DFT results

Task: estimate the DFT-r2SCAN result for Ti6RhGa (No. 53) (remark: the magnetic order is undecided).
Answer: maximum local magnetic moment 0.33 μ_B, magnetic polarization J 0.06 T, Fermi-level spin polarization magnitude 4 % and FM stabilisation energy against the most favourable competing order 0.0 meV per magnetic atom

Task: estimate the r²SCAN+rVV10 result for CaMgAsI (R-3m).
Answer: D_calc 3.78 g/cc, signed distance to the hull of all other phases (positive above) 5 meV per atom and energy of cohesion 3.53 eV atom⁻¹